First-principles data

| formula | symmetry | method | modulus of rigidity (G) [GPa] | Young's modulus (Y) [GPa] |
|---|---|---|---|---|
| SrTiSi2O7 | Cmcm | r2SCAN+rVV10 | 53 | 137 |